Calculated properties

At the r2SCAN+rVV10 level, P63/mmc Mg(10-11) on I41/amd HfSiO4(100) (remark: this method failed a lab check: work of separation) shows a work of separation of 1.00 J/m².

At the r2SCAN+rVV10 level, InN(10-10) on top of SrBiO3(011) shows a work of separation of 1.26 J/m², a shortest distance across of 2.14 Å and an interface dipole of 1.59 eV.